amorphous SiO2 surface with an OH density of 4.1 nm⁻², reaction [C2H3O2]* + Mo(NtBu)2(NMe2)2 → NMe2* + [C2H3O2]Mo(NtBu)2(NMe2) (Mo(NtBu)2(NMe2)2 = bis(tert-butylimido)bis(dimethylamido)molybdenum) at a full inhibitor layer of acetic acid (bound by AcOH + OH* → C2H3O2* + H2O; 3.4 per nm²), less one molecule per cell,, 1.45 nm² periodic slab model by optB88-vdW//r²SCAN+rVV10 (remark: not checked against measurements; an unconfirmed saddle; one patch of a glass that a learned potential made; the slab has a lower form) → E_TS relative to the separated reactants -0.35 eV, activation energy E_a referenced to the adsorbed state 0.95 eV